Q: What does PET-MAD, by classical dynamics give for FeB-type TiSi (element: Ti, temperature: 1200, vacancies: 2) (remark: an upper limit)?
A: The log₁₀ D_tr of Ti (or upper bound) at 1200 K for a vacancy fraction of 2% on its sublattice (universal-potential MD) is -8.38 cm²/s.